When a substitutional cadmium impurity at the aluminum site (CdAl) in 2H-aluminium nitride (charge +1, spin 1, about C1 symmetry, nucleus: Al with 4 N at 1.87 to 1.89 Å, 1.89 Å from the atom with the most spin, the higher in isotropic coupling's size of 2 such) is calculated with PBEsol on HSE06 geometries, the ²⁷Al nuclear quadrupole coupling constant (NQCC) is 3.47 MHz and the net spin within the atom's Voronoi cell is 0.003 electrons.

We ran PBEsol on HSE06 geometries on Si on Al's site next to Si on Al's site in α-Al2O3 (R-3c) (charge -1, spin 1/2, about C3 symmetry, nucleus: Al with 6 O at 1.84 to 2.03 Å, 3.16 Å from the atom with the most spin, mean of 3 alike) (remark: this charge is never the stable one) and found that its ²⁷Al nuclear quadrupole coupling constant (NQCC) is 2.37 MHz and its net spin within the atom's Voronoi cell is 0.003 electrons.